First-principles data

When FeAsTe [P2₁/c, monoclinic] is calculated with HSE06, the formation enthalpy is 0.00 eV/atom. When BaBi3 [Pm-3m] is calculated with PET-OMAD-S (machine-learned potential), the formation enthalpy is -0.53 eV/atom. When SrAg₅Al₇ [Imm2, orthorhombic] is calculated with r2SCAN, the formation enthalpy is -0.15 eV/atom. When Ti6BSb2 [P-62m] is calculated with TM (remark: doubtful: it includes the strain energy of another functional's geometry), the formation enthalpy is -0.63 eV/atom. We ran PBEsol+SOC on Ir₄Al₃Sn₃ [P2/m, monoclinic] (remark: doubtful: it includes the strain energy of another functional's geometry) and found that its formation enthalpy is -0.42 eV/atom. We ran r2SCAN on Cu₂HgSiS₃Se [Cm, monoclinic] and found that its formation enthalpy is -0.47 eV/atom. When W₂RuPt [I4/mmm, tetragonal] is calculated with PBEsol, the formation enthalpy is -0.18 eV/atom. We ran r2SCAN+SOC on GaAl₄P₂As₃ [R3m, rhombohedral] and found that its formation enthalpy is -0.63 eV/atom. We ran r2SCAN+rVV10+SOC on Y₃PSb₂ [I4/mmm, tetragonal] (remark: doubtful: it includes the strain energy of another functional's geometry) and found that its formation enthalpy is -1.52 eV/atom. When Nb₂Co₅Ir [I4/mmm, tetragonal] is calculated with PET-OMat-S (machine-learned potential), the formation enthalpy is -0.22 eV/atom. We ran LDA on CdGa4O7 [C2/c] (remark: doubtful: it includes the strain energy of another functional's geometry) and found that its formation enthalpy is -2.04 eV/atom. We ran r2SCAN on ordered ZrTe₀.₅Se₀.₅ [Amm2, orthorhombic] and found that its formation enthalpy is -1.17 eV/atom.